Relaxed structures from a DFT study of interstitial O near the interface of amorphous HfO2 on amorphous InGa3Zn2O8

They can include metastable forms and reference structures, such as a clean host or a free molecule. Learned potentials proposed many of the starting structures, and made any amorphous part.

A periodic cell (Ga60Hf80In20O321Zn40, charge +1, net moment 1 μB), relaxed in HSE06:
521
Lattice="11 11 0 -11 11 0 0 0 25.96" pbc="T T T"
O -4.735 8.418 0.003
O 6.284 8.381 0.024
Ga 0.852 4.818 0.169
Ga 0.871 15.883 0.178
O 0.632 1.33 0.402
O 0.64 12.351 0.382
Ga 1.793 9.337 0.561
Ga -9.187 9.386 0.566
O 4.517 5.736 0.727
O -6.688 10.994 0.659
O 4.272 10.985 0.66
O 4.489 16.761 0.728
O 0.545 19.068 0.797
O -0.727 5.816 0.93
O 0.485 8.067 0.853
O -7.556 8.474 0.916
O 3.437 8.453 0.9
O -0.733 16.87 0.937
Zn -6.23 12.888 1.012
Zn 4.754 12.895 0.984
In -1.257 2.435 1.099
In -1.245 13.446 1.111
O -3.277 9.954 1.298
O 7.697 9.976 1.314
O 1.827 5.497 1.646
O -3.827 5.846 1.689
Zn -3.697 11.84 1.704
Zn 7.279 11.868 1.707
O 1.817 16.518 1.675
O -3.814 16.869 1.723
Zn -3.93 7.959 1.764
Zn 7.075 7.977 1.807
In -1.213 9.794 1.825
In 9.767 9.825 1.854
O 1.04 10.368 1.937
O -9.989 10.364 1.959
Ga -6.5 9.778 2.091
Ga 4.489 9.776 2.095
Ga 1.402 12.289 2.136
O -4.773 13.62 2.146
O 6.205 13.624 2.137
Zn -5.287 15.575 2.095
Zn 5.69 15.588 2.076
Ga -9.607 12.29 2.154
O -7.855 13.022 2.193
O 3.148 13.029 2.182
Ga 0.514 6.753 2.259
O -1.995 7.761 2.342
Ga 0.495 17.785 2.258
O 0.581 3.025 2.397
In 3.465 6.759 2.443
O 0.584 14.02 2.399
O -1.969 18.804 2.358
O -2.11 3.726 2.537
Ga -2.116 5.614 2.529
O -1.653 11.855 2.47
O 9.333 11.868 2.479
Ga -2.105 16.614 2.549
In 3.449 17.775 2.458
O -2.1 14.731 2.555
Zn 2.614 3.843 2.697
Zn 2.612 14.845 2.7
O -5.792 8.076 2.863
O 5.21 8.081 2.857
O -5.229 11.05 2.979
O 5.763 11.055 2.983
O 1.724 7.84 3.134
O 1.699 18.86 3.144
O 4.223 4.912 3.366
O 4.215 15.918 3.367
O -0.414 5.787 3.539
O -7.671 10.171 3.463
O 3.332 10.169 3.472
O -0.408 16.79 3.542
Zn -3.445 13.87 3.63
Zn 7.539 13.889 3.614
Ga -9.5 9.659 3.741
Ga 1.502 9.65 3.716
Zn -6.965 12.005 3.717
Zn 4.044 12.014 3.704
Ga 0.153 4.066 3.892
Ga 0.154 15.065 3.889
O -0.716 9.631 3.963
O -0.724 20.653 4
O -9.837 11.753 4.091
O 1.162 11.751 4.071
O -2.826 6.04 4.294
O -2.807 17.057 4.313
In -1.969 7.951 4.482
Ga -4.263 10.647 4.466
Ga 6.736 10.655 4.468
In -0.922 11.787 4.494
In 10.077 11.795 4.519
In -1.962 18.969 4.511
O 1.889 4.286 4.558
O 1.886 15.262 4.568
Ga -5.569 7.878 4.71
Ga 5.432 7.879 4.71
O -3.919 8.883 4.683
O 7.081 8.889 4.67
O 3.48 6.907 4.873
O -2.987 11.964 4.934
O 3.444 17.893 4.885
O -0.763 2.959 5.036
O 8.018 11.958 4.952
O -0.766 13.962 5.036
O -4.399 14.579 5.095
O 6.593 14.563 5.095
Ga 3.452 5.063 5.154
Ga 3.447 16.051 5.16
O -7.325 12.952 5.293
O 3.68 12.962 5.277
Ga -3.8 5.192 5.552
O 1.594 9.304 5.566
Ga -3.783 16.2 5.569
O 1.599 20.301 5.593
O -5.121 6.436 5.712
O 5.904 6.452 5.724
O -5.144 11.236 5.968
O 5.861 11.24 5.974
In -9.108 12.252 6.037
In 1.893 12.258 6.003
Ga 2.753 8.04 6.101
Ga 2.738 19.015 6.133
Zn -5.942 13.916 6.166
Zn 5.06 13.901 6.181
O -6.449 8.689 6.327
O 4.562 8.701 6.331
O -1.291 7.903 6.438
O -0.218 11.324 6.541
O -1.287 18.908 6.471
O -0.203 0.332 6.577
Zn -0.005 9.321 6.665
Zn 0.006 20.326 6.704
Ga -0.574 3.397 6.805
O 4.07 4.544 6.826
Ga -3.563 12.108 6.752
Ga 7.438 12.099 6.771
Ga -0.568 14.4 6.803
O 4.061 15.529 6.837
Ga -6.283 10.374 7.091
Ga 4.726 10.387 7.105
O 1.038 2.654 7.319
O -3.082 5.188 7.274
O -0.491 5.152 7.255
O 1.031 13.627 7.313
O -0.472 16.142 7.301
O -3.068 16.189 7.296
Zn -5.363 7.227 7.412
Zn 5.634 7.244 7.417
O -7.987 11.008 7.406
O 3.009 11.007 7.365
O -1.921 2.327 7.59
Ga -1.905 6.618 7.601
O -4.689 13.324 7.566
O -1.928 13.334 7.579
O 6.312 13.317 7.584
Ga -1.883 17.61 7.629
O 2.029 7.444 7.676
O 2.022 18.431 7.719
O -2.713 10.769 7.784
O 8.296 10.767 7.803
Zn 0.906 5.905 8.212
O -3.613 7.649 8.212
Ga -1.102 11.649 8.181
Ga 9.906 11.646 8.221
O 7.377 7.652 8.251
Zn 0.906 16.894 8.297
O 0.388 9.822 8.645
O -5.238 10.377 8.585
O 5.761 10.411 8.604
In -3.331 3.613 8.682
In -3.331 14.605 8.706
O 0.398 20.828 8.684
Ga 4.197 4.679 8.762
Ga -3.568 9.409 8.836
Ga 4.193 15.669 8.771
O -6.479 6.668 8.889
O 4.53 6.659 8.896
Ga 7.426 9.428 8.862
Ga 2.187 10.339 8.875
Ga -8.811 10.37 8.933
Zn 1.733 2.671 9.041
Zn 1.788 13.649 9.005
Zn -5.507 12.477 9.14
O -7.255 13.888 9.131
O -0.822 6.904 9.186
Zn 5.469 12.529 9.203
O 3.769 13.87 9.152
O -0.83 17.895 9.227
Ga 2.827 7.398 9.41
O 2.324 5.484 9.542
O 3.446 9.179 9.548
Ga 2.824 18.396 9.455
O -7.575 9.184 9.614
O -5.007 15.635 9.569
O 5.99 15.644 9.561
O 2.359 16.464 9.605
Ga -0.29 8.688 9.981
O -9.048 11.815 10.007
O 1.963 11.773 9.958
O -1.108 12.003 10.016
Ga -0.297 19.709 10.027
O -2.066 9.32 10.115
O 8.93 9.342 10.134
O 9.908 11.999 10.056
O -3.833 13.032 10.085
O 7.16 13.084 10.12
In -4.712 6.639 10.191
In 6.345 6.648 10.169
O -2.15 4.18 10.438
O -4.599 8.82 10.469
O 6.41 8.854 10.489
O -2.215 15.169 10.515
O 1.326 7.844 10.571
O 1.307 18.833 10.613
O 1.018 3.212 10.734
Ga -1.463 5.881 10.653
Ga -6.148 9.878 10.678
Ga 4.833 9.874 10.675
O -6.166 11.695 10.741
O 1.106 14.136 10.736
Ga -1.477 16.877 10.704
O 4.82 11.693 10.8
Ga -2.701 11.908 10.992
Ga 8.31 11.976 11.021
Zn 0.478 11.455 11.092
Zn 0.491 0.495 11.189
O -2.879 6.859 11.153
In 3.305 12.987 11.21
In -7.604 13.07 11.153
O -2.86 17.893 11.207
Ga 1.776 4.865 11.341
Ga 1.835 15.78 11.404
O 3.453 4.107 11.624
Zn -3.875 14.378 11.636
Zn 7.272 14.515 11.585
O -0.048 5.413 11.702
Ga -3.068 8.782 11.66
Ga 7.933 8.854 11.687
O 3.541 15.007 11.677
O -0.041 16.304 11.671
O 0.11 9.62 11.825
O 5.202 6.615 11.889
O -5.936 6.657 11.883
O 0.077 20.624 11.864
In -0.757 14.135 11.969
In -0.702 3.171 12.075
O -3.327 10.653 12.172
O 7.683 10.745 12.222
O 4.448 9.305 12.364
O -6.47 9.406 12.411
Ga 4.717 5.031 12.519
Ga 1.15 8.078 12.468
O -2.663 13.053 12.502
O 8.413 13.138 12.512
Ga 4.73 16.029 12.534
Ga 1.104 19.035 12.502
O 2.097 6.399 12.814
O -0.028 12.286 12.779
O 2.093 17.313 12.814
O 0.076 1.331 12.912
O 2.797 11.975 12.949
O -8.102 12.075 12.889
O -5.175 14.651 12.977
O 6.253 15.136 13.012
Zn 5.703 8.042 13.182
Zn -5.329 8.052 13.184
O 1.264 3.812 13.318
O 1.302 14.72 13.293
O -0.398 7.489 13.429
O -3.424 8.23 13.357
O 7.59 8.363 13.39
Zn -0.561 10.419 13.445
O -0.431 18.378 13.403
Zn 10.332 10.405 13.468
Zn 3.464 10.243 13.617
Zn -7.604 10.291 13.561
O -1.282 4.255 13.827
O -1.271 15.133 13.781
Hf 0.239 16.5 13.839
Hf 0.252 5.596 13.874
O 2.125 19.606 14.044
Hf 1.699 2.08 14.073
O 2.081 8.675 14.068
Hf -3.586 11.72 14.05
Hf 7.434 11.839 14.113
Hf 1.493 12.948 14.088
O -3.653 16.69 14.215
O 4.299 5.32 14.329
O 4.263 16.181 14.375
Zn -2.032 7.577 14.511
Zn -2.186 18.313 14.472
Hf 3.18 6.968 14.68
O -2.035 10.602 14.673
Hf 3.152 17.879 14.68
O 8.885 10.712 14.763
O -5.329 12.699 14.826
O 5.729 13.066 14.758
O -6.059 7.807 14.974
O 4.913 7.99 14.962
O 0.569 10.893 15.113
Hf -5.852 14.625 15.065
Hf 5.751 15.049 15.078
O -3.719 15.714 15.079
O 0.379 21.582 15.091
O -4.741 10.365 15.268
O 6.118 10.653 15.287
O -2.575 13.008 15.307
O 1.654 16.634 15.343
O 1.671 5.735 15.357
O -7.875 10.759 15.417
O 8.571 13.169 15.354
O -7.807 13.921 15.372
O 3.336 10.562 15.531
O 2.905 13.381 15.543
O -0.882 5.976 15.648
O 0.149 13.354 15.636
O -0.91 16.827 15.598
O -3.672 5.089 15.671
O 0.699 1.978 15.816
Hf -1.849 4.142 15.818
Hf -1.646 14.845 15.787
Hf -9.427 9.432 16.131
Hf 1.608 9.465 16.147
Hf -1.097 11.787 16.072
Hf 10.013 11.826 16.11
Hf 4.597 11.989 16.118
O -2.916 7.864 16.186
O -3.098 18.776 16.18
Hf -6.189 11.458 16.291
Hf -4.765 8.632 16.398
Hf 6.155 8.86 16.418
O 2.711 7.689 16.604
O 2.681 18.628 16.582
O -0.024 19.064 16.705
O 0.02 8.158 16.765
O 0.005 4.039 16.995
O -5.446 14.981 16.997
Hf 0.679 17.19 17.044
Hf 1.944 3.032 17.139
Hf 0.702 6.233 17.082
O 5.415 14.929 17.072
O 0.002 15.118 17.137
Hf 1.806 13.985 17.179
O -6.194 9.7 17.496
O 10.077 10.349 17.502
O -1.027 10.407 17.547
O -2.593 15.4 17.495
O -5.48 7.116 17.629
O 5.458 7.18 17.551
O 5.906 12.176 17.633
O -2.508 4.207 17.748
O -4.874 12.145 17.684
O -7.37 12.804 17.742
Hf -1.877 19.471 17.703
Hf -1.87 8.478 17.842
O -1.487 12.941 17.813
O -1.349 1.765 17.919
Hf -4.11 5.52 17.883
O 7.484 9.687 17.872
O -8.841 10.096 17.877
O 2.176 10.09 17.891
O 3.464 12.89 17.928
Hf -4.186 16.672 17.907
O 2.205 4.859 18.007
O -3.612 9.546 18.041
O 4.944 9.679 17.951
O 2.197 15.815 18.01
Hf -7.316 8.041 18.413
Hf 3.665 8.074 18.449
O 0.996 12.679 18.494
O 1.248 1.892 18.614
O -2.747 6.776 18.724
O -2.794 17.896 18.741
Hf -5.655 13.796 18.772
Hf 5.248 13.794 18.834
Hf -0.856 3.578 18.903
O -0.222 5.71 18.895
Hf -1.009 14.732 18.901
O -0.264 16.814 18.897
O 1.652 7.507 19.005
O 1.687 18.526 18.994
Hf 6.371 10.893 19.216
Hf -0.841 11.545 19.203
Hf -4.412 10.998 19.337
Hf 10.034 11.303 19.297
Hf -8.277 11.524 19.262
Hf 2.661 11.47 19.34
O -4.946 15.775 19.441
O 6.151 15.65 19.507
O -0.87 19.488 19.529
O -0.862 8.355 19.605
O 3.832 17.388 19.649
O 3.833 6.45 19.692
O 6.891 13.038 19.805
O -4.013 13.13 19.834
Hf 1.786 5.617 19.93
O -6.291 11.921 19.93
Hf 1.779 16.629 19.906
O -7.556 9.389 20.009
O 4.596 11.916 20.007
O 3.239 9.416 20.107
O -10.174 10.778 20.136
O 8.303 10.773 20.126
O -2.507 10.837 20.155
O 0.764 10.76 20.161
O -2.253 15.602 20.169
O -2.076 4.433 20.296
O 0.691 14.91 20.264
O -1.03 1.991 20.438
O 0.766 3.886 20.352
O -1.163 13.168 20.448
O -6.757 14.399 20.408
Hf -1.547 17.544 20.447
Hf -1.52 6.43 20.471
O 4.175 14.436 20.458
Hf 0.958 19.773 20.491
Hf 0.95 8.754 20.552
O 6.107 9.734 20.957
O -4.758 9.776 20.962
O -8.553 12.538 21.127
O 2.306 12.642 21.119
Hf 4.727 5.303 21.195
Hf 7.522 14.291 21.248
Hf 4.709 16.317 21.216
O 0.419 6.74 21.287
Hf -3.345 14.286 21.343
O 0.404 17.825 21.261
O -2.889 7.662 21.35
O -2.941 18.704 21.351
Hf 0.64 2.229 21.497
Hf 0.522 13.35 21.571
O 2.631 16.601 21.739
O 2.668 5.56 21.754
Hf -6.565 9.064 21.846
Hf -2.796 9.606 21.832
Hf 8.052 9.64 21.835
Hf 4.344 9.029 21.884
O -0.766 20.524 21.9
O -4.393 4.924 22.017
O -5.701 7.191 21.989
O 5.29 7.166 22.022
O -0.643 9.439 21.98
Hf -6.74 13.001 22.002
Hf 4.165 13.006 22.018
O -4.373 15.902 21.995
O 2.31 19.467 22.083
O 2.284 8.398 22.154
O -1.875 16.669 22.413
O -1.879 5.691 22.518
O -6.693 10.97 22.522
O 4.171 10.953 22.526
O -4.723 13.154 22.513
O 6.169 13.155 22.504
O -2.354 2.78 22.872
O -6.746 14.951 22.898
O 4.199 14.982 22.912
Hf -3.775 17.668 22.943
Hf -3.761 6.69 22.966
O -2.259 13.835 22.975
O 0.496 3.399 23.113
Hf 1.63 6.726 23.09
O 0.479 14.529 23.143
Hf 1.648 17.812 23.064
O 0.454 0.9 23.222
O 0.427 11.968 23.242
O -3.816 8.74 23.455
O 7.188 8.694 23.517
O -2.259 10.726 23.505
O 8.637 10.764 23.502
Hf -0.378 21.163 23.72
Hf -1.311 4.272 23.799
Hf -0.256 10.142 23.791
Hf -1.36 15.44 23.915
O 0.322 19.238 23.936
O 0.375 8.174 24.004
O -6.73 8.924 24
O 4.266 8.921 24.025
O -7.807 12.7 24.004
O 3.149 12.711 24.034
O 3.113 6.338 24.41
Hf -3.884 13.212 24.439
Hf 7.081 13.214 24.387
O 3.102 17.382 24.39
O 0.292 5.749 24.49
O -5.219 5.98 24.474
O 5.802 5.965 24.472
O 0.325 16.828 24.504
Hf -7.036 10.859 24.559
Hf 3.905 10.858 24.564
Hf 1.295 2.13 24.674
O -4.881 11.313 24.702
O 6.052 11.313 24.682
Hf 1.259 13.217 24.678
O -2.475 17.523 24.686
Hf 4.141 4.469 24.787
O -2.584 6.728 24.764
Hf 4.14 15.508 24.795
O -2.963 3.954 24.983
O -9.036 10.336 24.984
O 1.889 10.274 24.954
Hf -3.469 9.937 25.133
O -2.986 14.95 25.069
Hf 7.475 9.96 25.163
Hf -0.807 7.327 25.393
Hf 4.634 7.449 25.362
Hf -6.376 7.474 25.366
O -5.582 13.999 25.412
O 5.415 14.021 25.399
Hf -0.798 18.386 25.389
O -0.33 3.457 25.507
O 2.326 3.799 25.457
O -1.357 9.415 25.515
O -0.326 14.526 25.544
O 2.33 14.847 25.476
O -1.418 20.41 25.5
Zn -3.759 5.495 25.784
Zn -3.789 16.514 25.821
O -2.761 12.32 25.903
O 8.188 12.319 25.884
